Computed values

AcO3Ti (Pm-3m, no. 221)
functional: r2SCAN
maximum on-site magnetic moment: 0.33 Bohr magnetons
magnetization: 0.00 T
magnitude of the spin polarization at the Fermi level: 0.00 %
FM stabilisation energy against the most favourable competing order: -8 meV per magnetic atom